formula  symmetry  case  theory  remark  E_surf [J/m2]
rock salt CsCl(001)  Fm-3m  10.6 Å slab  CHGNet 0.3.0 (machine-learned potential)  -  0.07
tetragonal TeSe(110)  P4/mmm  11.6 Å slab  GGA-PBE  -  0.10
cubic SnSe2(001)  Fd-3m  11.1 Å slab  PET-OMAD-S (machine-learned potential)  -  0.31
orthorhombic Cd3SeS2(100)  Imm2  4.2 Å slab  r2SCAN+D3(BJ)  doubtful: it includes the strain energy of another functional's geometry  0.47